Calculated properties

MoO2Cl + SiCl4 abstraction channel of the gas-phase MoO2Cl2 + SiCl3 reaction / PW6B95-D3(BJ)//ωB97X-D3(BJ) (remark: the same calculation in ωB97M-V missed its lab check on transition metals' reaction enthalpies) / ΔH_rxn at 298 K -40.3 kJ mol⁻¹
TaF5 + Al(CH3)3 → Ta(CH3)F4 + Al(CH3)2F (gas-phase ligand exchange) / ωB97M-V//ωB97X-D3(BJ) (remark: not checked against measurements) / ΔH_rxn at 298 K -36.5 kJ mol⁻¹ / ΔG of reaction at 100 °C and 1 bar -44.1 kJ mol⁻¹ / ΔG of reaction at 200 °C and 1 bar -46.2 kJ mol⁻¹ / ΔG of reaction at 300 °C and 1 bar -48.2 kJ mol⁻¹ / ΔG of reaction at 400 °C and 1 bar -50.3 kJ mol⁻¹
the gas-phase reaction HfCpCl3 + SiH3OSiOSiH3 → Hf(SiCl(OSiH3)2)CpCl2, second reactant: a molecular model of a twofold Si, which is a silylene; surface modeled: silica / PW6B95-D3(BJ)//ωB97X-D3(BJ) (remark: not checked against measurements) / ΔH_rxn at 298 K -64.8 kJ mol⁻¹
gas-phase reaction SiCl3(CH2CH2CH3) + cyclo[NHSiH2NHSiH2] → SiCl2(CH2CH2CH3)(cyclo[NSiH2NHSiH2]) + HCl, second reactant: a molecular model of a silazane ring of two Si; surface modeled: silicon nitride / PBE0-D3(BJ)//ωB97X-D3(BJ) (remark: not checked against measurements; a structure keeps a stray imaginary mode) / ΔH_rxn at 298 K -0.6 kJ mol⁻¹